First-principles data

- tetragonal barium titanate in P4mm, tetragonal, cadmium on the titanium site (Cd_Ti), μi = μi(pure element) for every species: HSE06 (remark: the perfect host is probably unstable at 0 K; a hybrid suits this metal reservoir poorly; not checked against measurements) formation energy with the Fermi level at midgap 7.53 eV, q minimizing the formation energy E_f(q) at EF = Eg/2 above the VBM -2 e, formation energy E_f of the defect with charge 0 for a Fermi level at the top of the valence band 9.77 eV, formation energy E_f of the defect with charge -2 for a Fermi level at the top of the valence band 10.88 eV
- Al7BN8 in Cm, monoclinic, barium on the boron site (Ba_B), ordered alloy, elemental reference states for all atomic chemical potentials: r2SCAN with HSE06 band edges (remark: not converged with the cell's size; not checked against measurements) formation energy with the Fermi level at midgap 1.95 eV, q minimizing the formation energy E_f(q) at EF = Eg/2 above the VBM -1 e
- wurtzite cadmium sulfide, manganese on the cadmium site (Mn_Cd), μi = μi(pure element) for every species: rev-vdW-DF2 with HSE06 band edges (remark: not checked against measurements) formation energy with the Fermi level at midgap -0.02 eV, q minimizing the formation energy E_f(q) at EF = Eg/2 above the VBM 0.00 e
- ferroelectric lithium niobate in R3c, rhombohedral, iridium on the niobium site (Ir_Nb), μi = μi(pure element) for every species: HSE06 (remark: a hybrid suits this metal reservoir poorly; not checked against measurements) formation energy with the Fermi level at midgap 8.45 eV, q minimizing the formation energy E_f(q) at EF = Eg/2 above the VBM 0.00 e, formation energy E_f of the defect with charge +4 for a Fermi level at the top of the valence band 3.63 eV, formation energy E_f of the defect with charge +3 for a Fermi level at the top of the valence band 4.25 eV, formation energy E_f of the defect with charge +2 for a Fermi level at the top of the valence band 5.09 eV, formation energy E_f of the defect with charge +1 for a Fermi level at the top of the valence band 6.17 eV
- tetragonal PbTiO3 in P4mm, interstitial Li, with the pure elements as reservoirs: HSE06 (remark: a lower state may be missing; not checked against measurements) formation energy with the Fermi level at midgap -1.18 eV, q minimizing the formation energy E_f(q) at EF = Eg/2 above the VBM 1 e, formation energy E_f of the defect with charge +1 for a Fermi level at the top of the valence band -2.73 eV
- cubic BAs in F-43m, Pt on B's site, with the pure elements as reservoirs: HSE06 (remark: a hybrid suits this metal reservoir poorly; not checked against measurements) formation energy with the Fermi level at midgap 2.70 eV, q minimizing the formation energy E_f(q) at EF = Eg/2 above the VBM 0.00 e, formation energy E_f of the defect with charge +1 for a Fermi level at the top of the valence band 2.14 eV, formation energy E_f of the defect with charge 0 for a Fermi level at the top of the valence band 2.70 eV, formation energy E_f of the defect with charge -1 for a Fermi level at the top of the valence band 3.90 eV
- ferroelectric LiTaO3 in R3c, Pd on Li's site, with the pure elements as reservoirs: HSE06 (remark: a hybrid suits this metal reservoir poorly; not checked against measurements) formation energy with the Fermi level at midgap 4.27 eV, q minimizing the formation energy E_f(q) at EF = Eg/2 above the VBM 1 e, formation energy E_f of the defect with charge +3 for a Fermi level at the top of the valence band -3.08 eV, formation energy E_f of the defect with charge +2 for a Fermi level at the top of the valence band -0.79 eV, formation energy E_f of the defect with charge +1 for a Fermi level at the top of the valence band 1.55 eV, formation energy E_f of the defect with charge 0 for a Fermi level at the top of the valence band 5.01 eV
- GaAl3P4 in P-43m, cubic, tungsten on the aluminum site (W_Al), ordered alloy, elemental reference states for all atomic chemical potentials: HSE06 (remark: a hybrid suits this metal reservoir poorly; not checked against measurements) formation energy with the Fermi level at midgap 3.62 eV, q minimizing the formation energy E_f(q) at EF = Eg/2 above the VBM 1 e, formation energy E_f of the defect with charge +2 for a Fermi level at the top of the valence band 2.45 eV, formation energy E_f of the defect with charge +1 for a Fermi level at the top of the valence band 2.47 eV, formation energy E_f of the defect with charge 0 for a Fermi level at the top of the valence band 3.89 eV, formation energy E_f of the defect with charge -1 for a Fermi level at the top of the valence band 6.03 eV